{"compound": "Ni2Al5", "system": "(001) film, about 10 Å thick", "method": "BEEF-vdW", "work function [eV]": 4.6}
{"compound": "HMnCl3", "system": "substitutional Cu on the Mn site (CuMn) in a sheet, 1 in 6", "method": "r2SCAN+rVV10", "remark": "not the ground state; doubtful: the cell isn't fully relaxed", "net spin moment of the cell [μB]": 26, "largest spin moment on one atom [μB]": 4.542}